formula, space group, method, total magnetic moment per atom [μB/atom]
Ca2SnS4, "P2_1/m, #11", r²SCAN+rVV10, 0.00
TaGe9, "Pmma, #51", r²SCAN, 0.00
NaAl5P4Te2, "I-4m2, #119", r²SCAN, 0.00
Ni2Pd, "P-3m1, #164", r²SCAN+rVV10, 0.63